Calculated properties

DFT-r2SCAN run on InGaZnO4 (amorphous, quench rate = 270 K/ps), O atom (neighbours Ga at 1.87 Å (which has 4 O), In at 2.15 Å (4 O), In at 2.15 Å (5 O); 2.56 Å from the defect) at an O vacancy holding two H (charge 0; as two H on metals; the missing O was bonded to 2 In, 1 Ga and 1 Zn; nearest metals Ga at 1.8 Å, In at 2.2 Å, In at 2.3 Å, Zn at 2.3 Å and In at 3.6 Å) (remark: such values missed their lab check; a learned potential made the glass) finished: quadrupole coupling C_Q of ¹⁷O = 6.80 MHz, field-gradient asymmetry η = 0.19
DFT-r2SCAN run on Si (space group Fd-3m), under uniaxial tension along [221], all other stress components relaxed finished: transverse strain (perpendicular to the load and to [1-10], at 1% tensile strain) = -0.3 %, transverse strain (perpendicular to the load and to [1-10], at 2.5% tensile strain) = -0.7 %, transverse strain (perpendicular to the load and to [1-10], at 5% tensile strain) = -1.3 %, transverse strain (perpendicular to the load and to [1-10], at 7.5% tensile strain) = -2.0 %, transverse strain (perpendicular to the load and to [1-10], at 10% tensile strain) = -2.6 %, transverse strain (perpendicular to the load and to [1-10], at 12.5% tensile strain) = -3.3 %
HSE06 ΔSCF on r2SCAN geometries run on amorphous indium gallium oxide with an atomic In:Ga ratio of 1:2, O atom (of a hydroxyl; neighbours In at 2.16 Å (which has 6 O), In at 2.20 Å (5 O), Ga at 2.26 Å (6 O); H at 0.989 Å; 0.99 Å from the defect) at interstitial H (charge +1; as a hydroxyl; nearest metals Ga at 2.3 Å, In at 2.5 Å, In at 2.5 Å, Ga at 2.7 Å and Ga at 2.9 Å) (remark: a learned potential made the glass; without the cell's charged background, about 0.2 eV higher per unit of positive charge) finished: core-level O 1s binding-energy shift (relative to its element's mean in the defect-free film) = 1.20 eV
PBE0-D3(BJ)//ωB97X-D3(BJ) run on gas-phase dissociation nOctSH → CH3CH2CH2CH2CH2CH2CH2 + CH2SH, parent molecule: 1-octanethiol (remark: not checked against measurements) finished: bond dissociation energy at 0 K = 3.39 eV
transition-state theory on r2SCAN+rVV10 run on BPSG dielectric containing three boron and two phosphorus atoms per 14 silicon atoms (represented by Si28B6P4O75), one NO molecule, at one cell's bottleneck, in a ring of 7 Si, 1 B, 3 P and 11 O atoms, centred 2.27 Å from the nearest atom of the undisturbed glass, closest contact O to O 2.57 Å (remark: not checked against measurements; the glass is a bond-switching model; the search can miss sites where the gas takes an electron or reacts; uncertain by an order of magnitude or more; a real film may be far more permeable) finished: log10 of the permeability in mol/(m s Pa) (that cell's, dilute gas, 25 °C) = -20.0, log10 of the permeability in mol/(m s Pa) (that cell's, dilute gas, 200 °C) = -18.2, log10 of the permeability in mol/(m s Pa) (that cell's, dilute gas, 400 °C) = -17.1, log10 of the permeability in mol/(m s Pa) (that cell's, dilute gas, 900 °C) = -16.0
RPBE//rev-vdW-DF2 run on reaction MoCp(CO)3* → MoCp(CO)2* + CO* on Mo(110) finished: activation barrier from the adsorbed reactant = 0.44 eV
ωB97X-D3(BJ) run on the transition state of the gas-phase protolysis Ru(EtCp)(dmpd) + HCl → Ru(dmpd)Cl + EtCpH, singlet path; EtCpH: 1-ethylcyclopentadiene, dmpd: 2,4-dimethylpentadienyl finished: magnitude of the imaginary frequency = 237 cm-1, total Hirshfeld charge on the first reactant's atoms = 0.50 e
CCSD(T)//ωB97X-D3(BJ) run on gas-phase ion-pair formation e⁻ + SiF(OMe) → SiF⁺ + OCH3⁻ + e⁻ (remark: not checked against measurements) finished: thermochemical threshold energy at 0 K = 10.84 eV